First-principles data

Within r²SCAN+rVV10, a surface Pd atom (bonded to 9 Pd, and to N of the adsorbate; 0.2 Å above the adsorbate-free surface's top heavy atom; one of 2 alike) beside intact adsorbed Hf(NMe2)4 on clean (111) surface of palladium (surface coverage 0.95 nm⁻²) is found to have a minimum bond distance r_min(Pd–Pd) of 2.75 Å, an upper end of the Pd–Pd bond-length range of 2.86 Å and a bond length between surface Pd and adsorbate N of 2.09 Å.